monoclinic HfO₂ (space group P2₁/c), Cᵢ, charge +2, atom: Hf with 7 O at 2.02 to 2.25 Å and 1 C at 2.62 Å, 2.6 Å from the defect | r²SCAN | Bader charge of Hf (ground state) 2.61 e | change in the Bader charge of Hf (from the perfect crystal) -0.04 e
low-density a-InGaZnO₄ model with ρ = 5.53 g·cm⁻³, O atom (bonded to 1 In and 2 Ga; 3.63 Å from the defect) at an O vacancy holding two H (charge 0; as two H on metals; the missing O was bonded to 2 In, 1 Ga and 1 Zn; nearest metals Ga at 1.7 Å, Zn at 2.1 Å, In at 2.5 Å, In at 2.8 Å and Ga at 2.9 Å) | r²SCAN (remark: such values missed their lab check; a learned potential made the glass) | quadrupole coupling C_Q of ¹⁷O 5.53 MHz | field-gradient asymmetry η 0.78
GaN (space group P6₃mc), Cu_i at the mixed-type threading dislocation (b = a+c), Burgers vector 1/3⟨11-23⟩, line along [0001], glide plane (1-100), lowest core structure found, one defect per 10.4 Å of line | HSE06 on r2SCAN geometries (remark: the same calculation in r2SCAN missed its lab check in Si; the core shifts or is rebuilt, so it depends on the defects' spacing; may not be converged with the cell's size; the clean core glided as it trapped holes) | binding energy to the dislocation (positive if they attract, Fermi level 1 eV above the valence band) 3.44 eV | binding energy to the dislocation (positive if they attract, Fermi level 2.79 eV above the valence band) 5.24 eV
the reaction C2* → 2 C* on Hf/N-terminated HfN(100) | harmonic transition-state theory on optB88-vdW//rev-vdW-DF2 (remark: the same calculation in rev-vdW-DF2 missed its lab check on barriers; the program warned about an electronic state) | log10 of the forward rate constant in s⁻¹ (200 °C) -19.5 | log10 of the forward rate constant in s⁻¹ (300 °C) -14.0 | log10 of the forward rate constant in s⁻¹ (400 °C) -10.1 | log10 of the backward rate constant in s⁻¹ (300 °C, per site at unit coverages) -0.5
the gas-phase dissociative ionization e⁻ + AlH(iPr) → Al(iPr) + H⁺ + 2 e⁻ | r2SCAN-D4//ωB97X-D3(BJ) (remark: not checked against measurements) | thermochemical threshold energy at 0 K 15.85 eV
hydroxylated β-Ga₂O₃(010) (initially 5.8 terminal and 5.8 bridging OH/nm²) with 11.6 OH/nm² replaced by F, 1.37 nm² cell | rev-vdW-DF2//r2SCAN+rVV10 (remark: a rebuilt layer, which a real surface needn't reach) | shift of the vacuum level from the unmodified surface (against the potential deep in the slab) 2.65 eV
the reaction CH2CHCHC* → CHCHCHC* + H* on Ru(10-11) | harmonic transition-state theory on r2SCAN+rVV10//rev-vdW-DF2 (remark: the same calculation in rev-vdW-DF2 missed its lab check on barriers) | log10 of the forward rate constant in s⁻¹ (200 °C) 9.8 | log10 of the forward rate constant in s⁻¹ (300 °C) 10.4 | log10 of the forward rate constant in s⁻¹ (400 °C) 10.9 | log10 of the backward rate constant in s⁻¹ (300 °C, per site at unit coverages) 4.9
interstitial Mg in densified vitreous SiO₂, charge 0, mean over cells' lowest sites | r²SCAN (remark: not checked against measurements; the glass is a bond-switching model) | solution energy (against bulk Mg) 0.39 eV | solution energy (against a free Mg atom) -1.32 eV
bare TiC(100), HfCl4 adsorbed, 1.21 nm² cell, gas at 10 Pa | transition-state theory on r2SCAN+rVV10 (remark: not checked against measurements) | log10 of the equilibrium fractional coverage by the intact molecule, ignoring reactions (250 °C) 0.0
Ge dangling bond back-bonded to three Ge atoms near the nitrided GeO₂/Ge(001) interface, 0.9 Å into the Ge from interface 1, total charge 0, reaction: Ge• + H2 → Ge-H + H | HSE (remark: one path at one site in one model; the released atom ends up bonded, not free; not checked against measurements) | energy of the initial state relative to the neutral dangling bond alone and H2 in the gas 0.33 eV | energy of the transition state relative to the neutral dangling bond alone and H2 in the gas 1.29 eV | reaction energy from separated reactants to separated products 1.50 eV
α-quartz SiO₂(0001) surface at a geminal hydroxyl coverage of 9.7 nm⁻², adsorbed product of the step O-H* + SiMe3(NMe2) → O-SiMe3* + HNMe2, coverage 0.70 per nm² | r2SCAN on r2SCAN+rVV10 geometries (remark: the product may have lower forms) | shift of the vacuum level by the adsorbate (relative to the adsorbate-free surface) -0.35 eV
A-La₂O₃, Ru_{La}, with chemical potentials relative to the elements of 0 eV for Ru and 0 eV for La | r2SCAN with HSE06 band edges (remark: an unsure finite-size correction; not checked against measurements) | formation energy with Fermi level at valence band top (charge +5) 1.44 eV
amorphous Al₂O₃ surface bearing 7.2 OH groups per nm², reaction [C2H3O2]* + MoCp2H2 → H* + [C2H3O2]MoH(C5H5)2* (MoCp2H2 = bis(cyclopentadienyl)dihydridomolybdenum) at a full inhibitor layer of acetic acid (bound by AcOH + OH* → C2H3O2* + H2O; 5.4 per nm²), 1.11 nm² cell, gas at 10 Pa | transition-state theory on optB88-vdW//r2SCAN+rVV10 (remark: not checked against measurements; a higher saddle may lie on the way; an unconfirmed saddle; one patch of a glass that a learned potential made; other bonds change too; the product can fall back, so it assumes a further step that takes 1 s; the reference layer relaxed to a lower form; the slab has a lower form; with estimated vibrations) | log10 of the net rate per site in s⁻¹, ignoring competing reactions (150 °C) -30.6 | log10 of the net rate per site in s⁻¹, ignoring competing reactions (250 °C) -25.0 | log10 of the net rate per site in s⁻¹, ignoring competing reactions (350 °C) -22.6
silicon (100)-(2×1) surface passivated with one NH₂ and one H per dimer, NH₂ groups in a line on one side of the dimer row, reaction N-H* + InMe3 → N-InMe2* + CH4 (first ligand exchange), 1.18 nm² cell | ωB97M-V//r2SCAN+rVV10 with a CCSD(T) cluster correction (remark: not checked against measurements) | adsorption energy before reaction (negative if bound) -1.01 eV | reaction energy (from the separated reactants to the separated products) -1.49 eV | reaction energy (from the separated reactants to the adsorbed products, before desorption) -1.67 eV | desorption energy of the gaseous product 0.18 eV
Ru(0001) surface covered by disordered RuO₂ with 3.8 OH/nm² (Ru native-oxide model), reaction OH* + BuSH → SBu* + H2O (BuSH = butanethiol), 1.57 nm² cell | r2SCAN+rVV10 (remark: one patch of a glass that a learned potential made) | Bader charge of the reacting O atom at the transition state -1.08 e | Bader charge of the reacting S atom at the transition state -0.12 e | Bader charge of the reacting H atom at the transition state 0.31 e
copper on Sc sites in the Al₃Sc(111) / Ti-terminated TiN(111) coincidence interface, one solute atom per 0.87 nm², matched at 1:4 surface cells, rotated by 0°, TiN strained by -3.4% and -3.4% | RPBE (remark: the same calculation in r2SCAN missed its lab check; an idealized interface, with no sites tried inside the TiN; the conductor would break within itself first) | Rice-Wang change in the work of separation per solute atom (negative if embrittling) (solute on the TiN fracture surface) 1.21 eV
BN (space group F4̄3m), Hᵢ, charge 0, spin 1/2, about C3v symmetry, nucleus: H with 1 N at 1.05 Å and 1 B at 1.31 Å, part of the defect, 1.31 Å from the atom with the most spin | DD-PBE0 on HSE06 geometries | isotropic ¹H hyperfine coupling a 16.2 MHz | axial ¹H hyperfine coupling b (A∥ = a + 2b) 55.4 MHz | net spin on the atom (in its Voronoi cell) 0.152 electrons
bare Ge(001)-2×1 surface, reaction P (adatom) + Ge (top layer) → P (top layer) + Ge (adatom) (an adatom's exchange into the top layer), 2.56 nm² cell | HSE06-D3(BJ)//r2SCAN+rVV10 (remark: not checked against measurements) | reaction energy -0.06 eV
indium gallium oxide (amorphous, 1 In per 1 Ga), Ga atom (bonded to 6 O at 1.88 to 2.16 Å), defect-free, quenched sample 1 | r2SCAN with semicore states (remark: such values missed their lab check; a learned potential made the glass) | quadrupole coupling C_Q of ⁷¹Ga -22.5 MHz
Si/Ti-terminated (131) surface of C54-type TiSi₂ with an adsorbed N(CH₃)₂ layer (lattice constants a < b < c), 1.11 nm² cell | RPBE//rev-vdW-DF2 (remark: not checked against measurements; a forced packing, past saturation) | mean formation energy per adsorbate (6.3 per nm², against CH4(g), NH3(g) and H2(g)) 3.19 eV
the gas-phase ligand exchange MoO2Cl2 + AlH(CH3)2 → MoH(O)2Cl + Al(CH3)2Cl | ωB97M-V//ωB97X-D3(BJ) (remark: not checked against measurements; the saddle lies below the separated products) | activation enthalpy at 298 K (from separated reactants, singlet path) -92.3 kJ/mol
Si-Sn bond oxidation in an aqueous medium with HO₂⁻ as the oxidant (SiGeSn represented by a SiH₃-SnH₃ cluster), 3 further explicit waters, etchant at 1 mol/L, multistep oxidation | PBE0-D3(BJ)/SMD//B3LYP-D4 (remark: this method missed its lab check) | Gibbs energy of the reactant complex relative to the separated reactants (25 °C) 16.2 kJ/mol | Gibbs energy of the first transition state relative to the separated reactants (Si-O forms, 25 °C) 32.9 kJ/mol | Gibbs energy of the intermediate relative to the separated reactants (adduct, 25 °C) 21.5 kJ/mol | Gibbs energy of the second transition state relative to the separated reactants (Sn-O forms, Si-Sn breaks, O-O breaks and H transfer, 25 °C) 36.4 kJ/mol | Gibbs energy of the product complex relative to the separated reactants (25 °C) -391.4 kJ/mol
monoclinic O₂Zr (space group P2₁/c), Hg_{Zr}, net spin 0 μB at charge 0 and 1 μB at charge -1, in a metastable form at charge -1 | r²SCAN (remark: one charge is never the lowest (negative U)) | mass-weighted displacement ΔQ between the charge states (0/-1) 8.16 amu^½ Å | largest displacement of an atom between the charge states (0/-1) 1.64 Å
IrPSr (space group P2₁3), r2SCAN structure | r2SCAN with spin–orbit coupling + Boltzmann transport with a constant relaxation time (remark: the same calculation in r2SCAN missed its lab check on Hall coefficients for a constant mean free path) | ordinary weak-field Hall coefficient at 295 K (negative if electron-like) 10.9 ×10⁻¹⁰ m³/C
attack of HF(aq) that breaks the Si–N bond of Si(OH)₃-NHSiF₃ (a cluster representing silicon nitride), 3 further explicit waters, etchant at 1 mol/L, associative path | ωB97M-V/SMD//B3LYP-D4 (remark: this method missed its lab check) | electronic energy of the reactant complex relative to the separated reactants -35.4 kJ/mol | electronic energy of the first transition state relative to the separated reactants (Si-F forms and 2 H transfers) -12.4 kJ/mol | electronic energy of the first intermediate relative to the separated reactants (adduct) -48.7 kJ/mol | electronic energy of the second transition state relative to the separated reactants (H transfer) -26.2 kJ/mol | electronic energy of the second intermediate relative to the separated reactants (adduct) -62.5 kJ/mol | electronic energy of the third transition state relative to the separated reactants (Si-N breaks) -61.6 kJ/mol
single H substituting for one O in amorphous Ga–Zn oxide of composition Ga:Zn = 1:1, charge 0, with H bonded to Ga at 1.64 Å, Ga at 1.80 Å, and 2.62 Å from the nearest O | r²SCAN (remark: a learned potential made the glass) | Bader charge of H -0.43 e
single Sn atom on freestanding h-BN monolayer with a 21.8° tilt grain boundary of pentagon-heptagon (5-7) pairs containing B-B bonds | r2SCAN+rVV10 (remark: this method missed its lab check) | binding energy (at its deepest site, against the free atom, positive if bound) 0.85 eV | energy relative to the free atom (at the transition state for passing through) 5.09 eV | energy relative to bulk Sn (at its deepest site) 2.54 eV | energy relative to bulk Sn (at the transition state for passing through) 8.48 eV | energy relative to an adatom on the pristine sheet (at its deepest site) -0.29 eV | energy relative to an adatom on the pristine sheet (at the transition state for passing through) 5.64 eV
gas-phase ligand exchange Ir(CH2CHCHCH2)Cp + AlH3 → IrH(CH2CHCHCH2) + AlH2Cp | ωB97M-V//ωB97X-D3(BJ) (remark: not checked against measurements; one step's saddle wasn't found in DFT) | transition-state enthalpy at 298 K (relative to the separated reactants, singlet path, step 1 of 2) 36.6 kJ/mol
Σ65 (740)[001] symmetric tilt grain boundary in fcc Rh | RPBE (remark: the same calculation in r2SCAN missed its lab check) | grain boundary energy 1.434 J/m²
polar orthorhombic (Pca21) ZrO2 with Ce on 6.25% of the cation sites, (001) film at -3% biaxial strain, one quasi-random Zr30Ce2O64 cell, single domain, axis 1 the long one and 3 along the polarization as counted from fluorite | GGA-PBEsol (remark: not checked against measurements) | piezoelectric constant e31 -0.44 C/m² | piezoelectric constant e32 -2.03 C/m² | piezoelectric constant e15 0.07 C/m² | piezoelectric constant e24 0.98 C/m²
t-ZrO₂:Sc (P42/nmc) with 6.25% Sc on the cation sublattice and 1.56% charge-compensating V_O on the O sublattice, clamped to the polar phase's (111) plane at -2% biaxial strain, in its own lowest orientation, one quasi-random Zr30Sc2O63 cell | r²SCAN (remark: the same calculation in r2SCAN+rVV10 missed its lab check) | energy relative to the polar Pca21 film -8.5 meV per formula unit
isolated Ru adatom on Cu(111) with 25% Ta in the top layer | RPBE (remark: not checked against measurements; the adatom is metastable, as it's lower once it enters or rearranges the surface; it may sink or react before it hops; the added element's arrangement is assumed) | hopping diffusion barrier in the easiest direction 0.593 eV | barrier for exchange with a surface atom 0.347 eV